Calculated properties

Calculations on cyclo[CH(O)CHCHCHCHCH]* decomposition to C6H6* and adsorbed atomic oxygen on the (100) surface of iridium with optB88-vdW//rev-vdW-DF2 (remark: the same calculation in rev-vdW-DF2 missed its lab check) yield a forward activation barrier from the adsorbed reactant of 0.24 eV.